DFT results

Cs2N3I (P4/mbm); HSE06; calculated smallest direct gap 5.395 eV
ordered AlAs0.75Sb0.25 (R3m), uniaxially strained by +2% along [0001]; LDA; calculated smallest direct gap 0.546 eV